DFT results

| formula | space group | system | theory | remark | A_iso(¹⁷⁷Hf) [MHz] | dipolar ¹⁷⁷Hf hyperfine coupling constant T (A∥ = a_iso + 2T) [MHz] |
|---|---|---|---|---|---|---|
| monoclinic HfO2 | P21/c | Lu on Hf's site next to S on O's site, charge 0, spin 1/2, on the O site with 3 Hf at a mean 2.08 Å, about C1 symmetry, nucleus: Hf with 6 O at 2.05 to 2.23 Å and 1 S at 2.44 Å, 2.44 Å from the atom with the most spin | HSE06 | this charge is never the stable one; the isotropic part lacks core polarization | 6.95 | 2.83 |